{"compound": "RbN3", "space_group": "P4/mmm", "system": "at 4 GPa", "method": "GGA-PBEsol", "electron effective mass m* [mₑ]": 0.58}
{"compound": "monoclinic CsRb₃Pd₂C₄", "space_group": "No. 8", "method": "GGA-PBE", "remark": "doubtful", "electron effective mass m* [mₑ]": 0.45}
{"compound": "hexagonal trilithium phosphide", "system": "(11-20) biaxial strain, ε = +1%", "method": "r²SCAN", "electron effective mass m* [mₑ]": 0.31}
{"compound": "zinc-blende ZnS", "space_group": "F-43m", "method": "rSCAN", "electron effective mass m* [mₑ]": 0.20, "experiment": "electron mass 0.34 m_e (zincblende, average mass at zone centre)"}
{"compound": "LiPN2", "space_group": "I-42d", "method": "revPBE", "electron effective mass m* [mₑ]": 0.46}
{"compound": "zinc-blende InP", "space_group": "F-43m", "system": "+1.5% uniaxial strain along [001]", "method": "GGA-PBEsol", "electron effective mass m* [mₑ]": 0.04, "experiment": "unstrained InP (F-43m): electron mass 0.077 m_e (at Γ)"}
{"compound": "Na2O", "space_group": "Fm-3m", "method": "GGA-PBE", "electron effective mass m* [mₑ]": 0.32}
{"compound": "cubic In₄Sb₃P", "space_group": "No. 215", "method": "mBJ", "electron effective mass m* [mₑ]": 0.04}
{"compound": "cubic boron monoarsenide", "system": "(111) biaxial strain, ε = +1.2%", "method": "r²SCAN", "electron effective mass m* [mₑ]": 0.29}
{"compound": "wurtzite BeO", "space_group": "P63mc", "method": "LDA (VWN)", "electron effective mass m* [mₑ]": 0.62}
{"compound": "tetragonal CdZnSe₂", "space_group": "No. 115", "method": "MS2", "electron effective mass m* [mₑ]": 0.10}
{"compound": "3C-carborundum", "space_group": "No. 216", "system": "pressurized to 9 GPa", "method": "GGA-PBE", "electron effective mass m* [mₑ]": 0.29, "experiment": "SiC (cubic, F-43m) at ambient pressure: electron mass 0.345 m_e (average mass at X valley)"}
{"compound": "cassiterite (stannic oxide)", "system": "pressurized to 1.5 GPa", "method": "DFT-LDA", "electron effective mass m* [mₑ]": 0.20, "experiment": "SnO2 (rutile, P42/mnm) at ambient pressure: electron mass 0.24 m_e"}
{"compound": "CuAu-ordered GaAlN₂", "system": "(001) biaxial strain, ε = +1.6%", "method": "GGA-PBE", "electron effective mass m* [mₑ]": 0.25}
{"compound": "ZnTe", "space_group": "F-43m", "system": "-0.5% biaxial strain in the (110) plane", "method": "PBEsol+D3(BJ)", "electron effective mass m* [mₑ]": 0.09, "experiment": "unstrained ZnTe (F-43m): electron mass 0.124 m_e"}
{"compound": "InAlN2", "space_group": "R3m", "system": "on the lattice of GaAlN2", "method": "DFT-LDA", "electron effective mass m* [mₑ]": 0.22}
{"compound": "delafossite copper(I) aluminate", "space_group": "No. 166", "system": "+1.5% axial strain along [11-20] at fixed cross-section", "method": "GGA-PBEsol", "electron effective mass m* [mₑ]": 0.68}
{"compound": "β-trilithium antimonide", "method": "GGA-PBEsol", "electron effective mass m* [mₑ]": 0.37}
{"compound": "tetragonal GaAl₂N₃", "space_group": "No. 139", "system": "(100) biaxial strain, ε = -1.5%", "method": "GGA-PBE", "electron effective mass m* [mₑ]": 0.46}
{"compound": "B3 beryllium telluride", "system": "uniaxially strained by +2% along [111]", "method": "GGA-PBEsol", "electron effective mass m* [mₑ]": 0.34}
{"compound": "trigonal zinc silicon nitride", "space_group": "No. 156", "system": "(0001) biaxial strain, ε = -1%", "method": "PBEsol+U", "electron effective mass m* [mₑ]": 0.28}
{"compound": "rhombohedral NaTaN₂", "space_group": "No. 166", "system": "(11-20) in-plane biaxial strain of -2.4%, no out-of-plane cell relaxation", "method": "rev-vdW-DF2", "remark": "doubtful", "electron effective mass m* [mₑ]": 0.58}
{"compound": "tetragonal BPSe₄", "space_group": "No. 82", "method": "GGA-PBEsol", "electron effective mass m* [mₑ]": 0.84}
{"compound": "zinc-blende boron monophosphide", "system": "[110], [001] shear strain component = +3.38%", "method": "revPBE", "electron effective mass m* [mₑ]": 0.33, "experiment": "unstrained BP (zincblende, F-43m): electron mass 0.67 m_e (300 K)"}